Calculated properties

Within BEEF-vdW, half-Heusler ZrNiSi (compare: structure) is found to have a formation energy in BEEF-vdW of -0.770 eV per atom, a spread of the formation energy over BEEF-vdW's ensemble of 0.076 eV per atom, a spread of the energy above the lower structure in its try's report of 108 meV per atom and a share of the ensemble in which it lies below the lower structure in its try's report of 11 %.
Co₂Rh₄AsP₂ [I4mm] (compare: mixture) was studied in BEEF-vdW, where its formation energy in BEEF-vdW equals -0.487 eV per atom, its spread of the formation energy over BEEF-vdW's ensemble equals 0.098 eV per atom, its spread of the energy above the mixture of its competing phases equals 22 meV per atom and its share of the ensemble in which it lies below the mixture of its competing phases equals 2 %.